Computed values

compound & symmetry & case & theory & remark & isotropic ²⁹Si hyperfine parameter A$_{iso}$ [MHz] & ²⁹Si anisotropic hyperfine parameter b (with A∥ = a + 2b) [MHz] \\
\hline
4H-SiC & P63mc & Cl on C's site next to vanadium (V, which isn't a vacancy) on Si's site, 4H polytype, charge +3, spin 1/2, on the quasi-cubic site of C and the quasi-cubic site of Si, about Cs symmetry, nucleus: Si with 4 C at 1.87 to 1.90 Å, 3.21 Å from the atom with the most spin, mean of 2 alike & DD-PBE0 on HSE06 geometries & the isotropic part lacks core polarization & -8.24 & -0.60 \\
diamond cubic Si & Fd-3m & Au on Si's site next to interstitial vanadium (V, which isn't a vacancy), charge +2, spin 1, about C2v symmetry, nucleus: Si with 4 Si at 2.34 to 2.42 Å and 1 V at 2.47 Å, 2.47 Å from the atom with the most spin, mean of 2 alike & DD-PBE0 on HSE06 geometries & rough, as it's sensitive to the k-mesh; the isotropic part lacks core polarization & 16.6 & 0.97 \\
sinoite (Si$_2$N$_2$O) & - & B–Al complex (B$_\text{Si}$–Al$_\text{Si}$), charge -1, spin 1/2, about C1 symmetry, nucleus: Si with 1 O at 1.61 Å and 3 N at 1.74 Å, 4.0 Å from the atom with the most spin & PBEsol on HSE06 geometries & the isotropic part lacks core polarization & -4.57 & -0.89 \\
zinc-blende Si$_{0.5}$Ge$_{0.5}$ & F$\bar{4}$3m, no. 216 & Re at the Si position (Re$_\text{Si}$), an ordered alloy, charge +1, spin 1, about Td symmetry, nucleus: Si with 4 Ge at 2.40 to 2.41 Å, 3.96 Å from the atom with the most spin, mean of 12 alike & PBEsol on HSE06 geometries & another electronic state than HSE06's; not a gapped ground state in this method; the isotropic part lacks core polarization & -7.22 & -0.74 \\
zinc-blende GaAs & F-43m & Si on As's site next to a vacancy of As, charge +1, spin 1/2, about Cs symmetry, nucleus: Si with 4 Ga at 2.35 to 2.42 Å, part of the defect, 6.15 Å from the atom with the most spin & PBEsol on HSE06 geometries & this charge is never the stable one; the isotropic part lacks core polarization & 1.00 & -0.11 \\
alpha-quartz SiO2 & P3221 & Hf on Si's site next to P on Si's site, charge 0, spin 1/2, about C1 symmetry, nucleus: Si with 4 O at 1.61 to 1.62 Å, 3.04 Å from the atom with the most spin & HSE06 & this charge is never the stable one; the isotropic part lacks core polarization & -34.7 & -3.19 \\
beta-Si$_3$N$_4$ & - & Ti–Al complex (Ti$_\text{Si}$–Al$_\text{Si}$), charge 0, spin 1/2, about C1 symmetry, nucleus: Si with 4 N at 1.73 to 1.74 Å, 3.34 Å from the atom with the most spin & DD-PBE0 on HSE06 geometries & the isotropic part lacks core polarization & 5.23 & -0.52 \\
monoclinic HfO2 & P21/c & S on O's site next to Si on Hf's site, charge -1, spin 1/2, on the O site with 4 Hf at a mean 2.20 Å, about C1 symmetry, nucleus: Si with 3 O at 1.66 to 1.70 Å and 1 S at 2.26 Å, part of the defect and with the most spin & r2SCAN on HSE06 geometries & this charge is never the stable one; the isotropic part lacks core polarization & -1235 & -38.0 \\
zircon-type HfSiO$_4$ & - & H–La complex (H$_\text{i}$–La$_\text{Hf}$), charge +2, spin 1, about C1 symmetry, nucleus: Si with 4 O at 1.60 to 1.65 Å, 1.65 Å from the atom with the most spin & PBEsol on HSE06 geometries & the defect's images may have set the spin's place; the isotropic part lacks core polarization & 9.61 & -0.37 \\
wurtzite AlN & - & vacancy–Si complex (V$_\text{N}$–Si$_\text{Al}$), charge +1, spin 1/2, about Cs symmetry, nucleus: Si with 3 N at 1.79 to 1.80 Å, part of the defect and with the most spin & r2SCAN on HSE06 geometries & the isotropic part lacks core polarization & -712 & -40.0 \\
theta-Al2O3 & C2/m & Si on Al's site next to Si on Al's site, charge +1, spin 1/2, on the Al site with 4 O at a mean 1.77 Å and the Al site with 4 O at a mean 1.77 Å, about Cs symmetry, nucleus: Si with 4 O at 1.67 to 1.73 Å, part of the defect and with the most spin, mean of 2 alike & PBEsol on HSE06 geometries & this charge is never the stable one; the isotropic part lacks core polarization & -320 & -23.4 \\
m-ZrO$_2$ & - & Si–C complex (Si$_\text{Zr}$–C$_\text{O}$), charge +3, spin 1/2, on the O site with 3 Zr at a mean 2.09 Å, about C1 symmetry, nucleus: Si with 4 O at 1.71 to 1.84 Å and 1 C at 1.85 Å, part of the defect, 1.85 Å from the atom with the most spin & PBEsol on HSE06 geometries & the isotropic part lacks core polarization & -58.7 & -4.87 \\
wurtzite GaN & P6$_3$mc, no. 186 & Si–Mn complex (Si$_\text{Ga}$–Mn$_\text{Ga}$), charge +1, spin 2, about Cs symmetry, nucleus: Si with 4 N at 1.75 to 1.79 Å, part of the defect, 3.2 Å from the atom with the most spin & DD-PBE0 on HSE06 geometries & the isotropic part lacks core polarization & -3.02 & -0.45 \\